crystal, symmetry, system, functional, "Q_Bader(Re), q = +2 [e]", "Q_Bader(Re), q = +1 [e]", "Q_Bader(Re), q = 0 [e]"
In3AlAs4, P-43m, "Re on Al's site, an ordered alloy", r2SCAN+rVV10, 0.57, 0.51, 0.43